Simulation summary

Ba2GaTiS5 in Cmc21, #36
functional: r²SCAN+rVV10
C44: 20.4 GPa
C55: 42.7 GPa
C66: 34.5 GPa

SrSnP in P4/nmm
functional: r²SCAN+rVV10
R(450 nm): 32 %
R(550 nm): 41 %
R(633 nm): 40 %
R(650 nm): 38 %

YAg8Zn4 in I4/mmm, #139
functional: r2SCAN meta-GGA
number of electrons in occupied 4d states per Y atom: 2.2
band center ε_4d − EF of occupied Y states: -2.30 eV
number of electrons in occupied 4d states per Ag atom: 9.9
band center ε_4d − EF of occupied Ag states: -5.11 eV
number of electrons in occupied 3d states per Zn atom: 10
band center ε_3d − EF of occupied Zn states: -7.69 eV

Tm6CoBi2 in P-62m, #189
functional: r²SCAN+rVV10
resistivity × MFP, worst axis: 62.1 ×10⁻¹⁶ Ω m²
transport spin polarization: 65 %

Pt4Cu3 in R3
functional: r2SCAN meta-GGA
bulk elastic modulus: 222 GPa

Ni3MoTe4 in P-43m, #215
functional: r2SCAN meta-GGA
number of electrons in occupied 3d states per Ni atom: 8.9
band center ε_3d − EF of occupied Ni states: -1.69 eV
number of electrons in occupied 4d states per Mo atom: 5.5
band center ε_4d − EF of occupied Mo states: -2.66 eV
number of electrons in occupied 5s states per Te atom: 1.8
band center ε_5s − EF of occupied Te states: -11.82 eV

LiTlNpSe3 in Cmcm
functional: r²SCAN+rVV10
net magnetization: 0.50 μ_B/atom

skutterudite YOs4P12
functional: r2SCAN meta-GGA
remark: metallic, and in good metals electrons carry most of the heat
K/G: 1.62
longitudinal acoustic velocity: 6.68 km/s
S-wave velocity VS: 3.89 km/s
Debye sound velocity vD: 4.31 km/s
θD: 515 K
κL,min: 1.3 W/m-K